DFT results

1. AgAlCr4S8 (No. 216): r2SCAN shifted to the HSE06 gap direct absorption at 589 nm 0.00 per μm, efficiency of an ideal solar cell 0.5 μm thick by direct absorption 14.3 %
2. antifluorite Mg2Sn (Fm-3m): r2SCAN shifted to the HSE06 gap direct absorption at 589 nm 21 per μm, efficiency of an ideal solar cell 0.5 μm thick by direct absorption 0.1 %
3. RbSrHgBi (F-43m): r2SCAN+rVV10 shifted to the HSE06 gap direct absorption at 589 nm 100 per μm, efficiency of an ideal solar cell 0.5 μm thick by direct absorption 29.9 %
4. antimony arsenide (No. 198): r2SCAN+rVV10 shifted to the HSE06 gap direct absorption at 589 nm 79 per μm, efficiency of an ideal solar cell 0.5 μm thick by direct absorption 18.3 %
5. bixbyite indium oxide (No. 206): r2SCAN shifted to the HSE06 gap direct absorption at 589 nm 0.00 per μm, efficiency of an ideal solar cell 0.5 μm thick by direct absorption 2.2 %
6. K2BiNpO6 (Fm-3m): r2SCAN shifted to the HSE06 gap direct absorption at 589 nm 0.0088 per μm, efficiency of an ideal solar cell 0.5 μm thick by direct absorption 2.2 %
7. CoAsTe (No. 198): r2SCAN shifted to the HSE06 gap direct absorption at 589 nm 45 per μm, efficiency of an ideal solar cell 0.5 μm thick by direct absorption 27.2 %
8. TlUS3 (Pm-3m): r2SCAN+rVV10 shifted to the HSE06 gap direct absorption at 589 nm 27 per μm, efficiency of an ideal solar cell 0.5 μm thick by direct absorption 30.0 %
9. RaSrMnAmO6 (No. 216): r2SCAN+U shifted to the HSE06 gap direct absorption at 589 nm 0.00 per μm, efficiency of an ideal solar cell 0.5 μm thick by direct absorption 7.3 %
10. Mn15O20Br6 (No. 225): r2SCAN+U shifted to the HSE06 gap direct absorption at 589 nm 19 per μm, efficiency of an ideal solar cell 0.5 μm thick by direct absorption 24.9 %
11. CuCo4AlSe8 (No. 216): r2SCAN shifted to the HSE06 gap direct absorption at 589 nm 20 per μm, efficiency of an ideal solar cell 0.5 μm thick by direct absorption 12.9 %
12. K2Po (Fm-3m): r2SCAN+rVV10 shifted to the HSE06 gap direct absorption at 589 nm 0.00 per μm, efficiency of an ideal solar cell 0.5 μm thick by direct absorption 13.9 %
13. Rb2NaVBr6 (No. 225): r2SCAN+U+rVV10 shifted to the HSE06 gap direct absorption at 589 nm 0.00 per μm, efficiency of an ideal solar cell 0.5 μm thick by direct absorption 8.2 %
14. MnRh5Se8 (F-43m): r2SCAN shifted to the HSE06 gap direct absorption at 589 nm 37 per μm, efficiency of an ideal solar cell 0.5 μm thick by direct absorption 16.7 %
15. Cs2KTiBr6 (No. 71): r2SCAN+U+rVV10 shifted to the HSE06 gap direct absorption at 589 nm 0.00 per μm, efficiency of an ideal solar cell 0.5 μm thick by direct absorption 1.4 %
16. hafnium disulfide (No. 227): r2SCAN shifted to the HSE06 gap direct absorption at 589 nm 2.0 per μm, efficiency of an ideal solar cell 0.5 μm thick by direct absorption 24.9 %
17. NaLiMgSi (F-43m): r2SCAN shifted to the HSE06 gap direct absorption at 589 nm 10 per μm, efficiency of an ideal solar cell 0.5 μm thick by direct absorption 2.1 %
18. TaMnIrAl (F-43m): r2SCAN shifted to the HSE06 gap direct absorption at 589 nm 7.8 per μm, efficiency of an ideal solar cell 0.5 μm thick by direct absorption 12.1 %
19. KAg3TiS4 (P-43m): r2SCAN+rVV10 shifted to the HSE06 gap direct absorption at 589 nm 0.00 per μm, efficiency of an ideal solar cell 0.5 μm thick by direct absorption 3.2 %
20. LiHfPdIn (No. 216): r2SCAN shifted to the HSE06 gap direct absorption at 589 nm 62 per μm, efficiency of an ideal solar cell 0.5 μm thick by direct absorption 11.3 %
21. RbOsO3 (No. 194): r2SCAN shifted to the HSE06 gap direct absorption at 589 nm 0.00 per μm, efficiency of an ideal solar cell 0.5 μm thick by direct absorption 17.9 %
22. ZnIr2Te4 (No. 227): r2SCAN shifted to the HSE06 gap + SOC direct absorption at 589 nm 16 per μm, efficiency of an ideal solar cell 0.5 μm thick by direct absorption 15.6 %
23. Ra2MgPuO6 (No. 225): r2SCAN shifted to the HSE06 gap direct absorption at 589 nm 0.00 per μm, efficiency of an ideal solar cell 0.5 μm thick by direct absorption 4.7 %
24. K4MgPu3O12 (Im-3m): r2SCAN shifted to the HSE06 gap direct absorption at 589 nm 0.00 per μm, efficiency of an ideal solar cell 0.5 μm thick by direct absorption 13.1 %
25. quadruple perovskite PrCu3Fe4O12: r2SCAN+U shifted to the HSE06 gap direct absorption at 589 nm 0.00 per μm, efficiency of an ideal solar cell 0.5 μm thick by direct absorption 20.0 %
26. ullmannite-type IrSbSe (No. 198): r2SCAN shifted to the HSE06 gap direct absorption at 589 nm 2.6 per μm, efficiency of an ideal solar cell 0.5 μm thick by direct absorption 19.3 %
27. HgCd3Se4 (P-43m): r2SCAN+rVV10 shifted to the HSE06 gap direct absorption at 589 nm 7.9 per μm, efficiency of an ideal solar cell 0.5 μm thick by direct absorption 31.1 %
28. Cs3TaTe4 (I-43m): r2SCAN+rVV10 shifted to the HSE06 gap direct absorption at 589 nm 0.00 per μm, efficiency of an ideal solar cell 0.5 μm thick by direct absorption 17.9 %
29. Ba2SrRhO6 (No. 225): r2SCAN shifted to the HSE06 gap direct absorption at 589 nm 37 per μm, efficiency of an ideal solar cell 0.5 μm thick by direct absorption 20.0 %
30. Tl4BiPa3O12 (No. 229): r2SCAN shifted to the HSE06 gap direct absorption at 589 nm 2.9 per μm, efficiency of an ideal solar cell 0.5 μm thick by direct absorption 24.6 %
31. WSI (No. 216): r2SCAN shifted to the HSE06 gap direct absorption at 589 nm 0.25 per μm, efficiency of an ideal solar cell 0.5 μm thick by direct absorption 15.9 %
32. Cs2AgBiBr6 (Fm-3m): r2SCAN+rVV10 shifted to the HSE06 gap direct absorption at 589 nm 0.00 per μm, efficiency of an ideal solar cell 0.5 μm thick by direct absorption 1.7 %